1. Mg2In9Bi [P4/mmm]: r2SCAN reflectivity (450 nm) 89 %, reflectivity (550 nm) 89 %, reflectivity (633 nm) 88 %, reflectivity (650 nm) 88 %
2. PtGaO4 [I41md]: r2SCAN reflectivity (450 nm) 21 %, reflectivity (550 nm) 16 %, reflectivity (633 nm) 13 %, reflectivity (650 nm) 13 %
3. ScZrRuGa [P4mm]: r2SCAN reflectivity (450 nm) 54 %, reflectivity (550 nm) 56 %, reflectivity (633 nm) 58 %, reflectivity (650 nm) 59 %
4. Ag₉ZnAl₂ [P4/mmm]: r2SCAN reflectivity (450 nm) 61 %, reflectivity (550 nm) 79 %, reflectivity (633 nm) 77 %, reflectivity (650 nm) 77 %
5. Ca₃ZnIn₃Ge₂ [P-62m]: r2SCAN reflectivity (450 nm) 60 %, reflectivity (550 nm) 62 %, reflectivity (633 nm) 62 %, reflectivity (650 nm) 61 %
6. PtCuAu₆ [P4/mmm]: r2SCAN reflectivity (450 nm) 52 %, reflectivity (550 nm) 59 %, reflectivity (633 nm) 64 %, reflectivity (650 nm) 66 %
7. TiRhPdAu [Pmmm]: r2SCAN reflectivity (450 nm) 64 %, reflectivity (550 nm) 69 %, reflectivity (633 nm) 66 %, reflectivity (650 nm) 66 %
8. Pd₃Au₂Ge [Cmmm]: r2SCAN reflectivity (450 nm) 49 %, reflectivity (550 nm) 57 %, reflectivity (633 nm) 60 %, reflectivity (650 nm) 60 %
9. TaW₂MnB₄ [Pmm2]: r2SCAN reflectivity (450 nm) 48 %, reflectivity (550 nm) 51 %, reflectivity (633 nm) 54 %, reflectivity (650 nm) 55 %
10. WNiRh2 [I4/mmm]: r2SCAN reflectivity (450 nm) 64 %, reflectivity (550 nm) 59 %, reflectivity (633 nm) 59 %, reflectivity (650 nm) 60 %
11. LaIr₂GaSi [P4/nmm]: r2SCAN reflectivity (450 nm) 48 %, reflectivity (550 nm) 47 %, reflectivity (633 nm) 48 %, reflectivity (650 nm) 50 %
12. Sc4FePd3 [P4/mmm]: r2SCAN reflectivity (450 nm) 37 %, reflectivity (550 nm) 46 %, reflectivity (633 nm) 57 %, reflectivity (650 nm) 59 %
13. Tm4Ni13C4 [Cmmm]: r2SCAN reflectivity (450 nm) 48 %, reflectivity (550 nm) 52 %, reflectivity (633 nm) 54 %, reflectivity (650 nm) 54 %
14. Sc₂Cu₂Ag [P4/mbm]: r2SCAN reflectivity (450 nm) 51 %, reflectivity (550 nm) 41 %, reflectivity (633 nm) 57 %, reflectivity (650 nm) 60 %
15. Ag9Zn2In [P4/mmm]: r2SCAN reflectivity (450 nm) 78 %, reflectivity (550 nm) 84 %, reflectivity (633 nm) 84 %, reflectivity (650 nm) 83 %
16. SrCa₂In₂Ge [Cmcm]: r2SCAN reflectivity (450 nm) 48 %, reflectivity (550 nm) 46 %, reflectivity (633 nm) 48 %, reflectivity (650 nm) 48 %
17. Rh2In5 [C2/m]: r2SCAN reflectivity (450 nm) 51 %, reflectivity (550 nm) 54 %, reflectivity (633 nm) 57 %, reflectivity (650 nm) 58 %
18. Y₂ScSe₃ [Immm]: r2SCAN reflectivity (450 nm) 12 %, reflectivity (550 nm) 53 %, reflectivity (633 nm) 66 %, reflectivity (650 nm) 68 %
19. Ca₂Sc₄Bi₃O₂ [I4/mmm]: r2SCAN reflectivity (450 nm) 36 %, reflectivity (550 nm) 30 %, reflectivity (633 nm) 27 %, reflectivity (650 nm) 26 %
20. Hf₅Sn₄ [P6₃/mcm]: r2SCAN reflectivity (450 nm) 46 %, reflectivity (550 nm) 49 %, reflectivity (633 nm) 52 %, reflectivity (650 nm) 52 %
21. Y4PtGa3 [Pmm2]: r2SCAN reflectivity (450 nm) 38 %, reflectivity (550 nm) 49 %, reflectivity (633 nm) 53 %, reflectivity (650 nm) 52 %
22. MgSc2S3 [P-3m1]: r2SCAN reflectivity (450 nm) 25 %, reflectivity (550 nm) 48 %, reflectivity (633 nm) 45 %, reflectivity (650 nm) 44 %
23. Ba2Ag4InGa3 [P-4m2]: r2SCAN reflectivity (450 nm) 60 %, reflectivity (550 nm) 69 %, reflectivity (633 nm) 67 %, reflectivity (650 nm) 68 %
24. Sr₅Rh₂Ag [I4/mcm]: r2SCAN reflectivity (450 nm) 49 %, reflectivity (550 nm) 52 %, reflectivity (633 nm) 52 %, reflectivity (650 nm) 52 %